Compound & Case & Method & Remark & Surface energy σ (mean of both faces) [J/m²] & Relative energy with the bulk monoclinic (P21/c) phase set to zero [meV per cation] & Absolute difference in E_vac between the top and bottom surfaces [eV] \\
\hline
a free-standing (100) film of 12 cation layers cut from monoclinic (P21/c) ZrO2 & bare & r²SCAN+rVV10 & not checked against measurements & 1.95 & 281.0 & 0.02 \\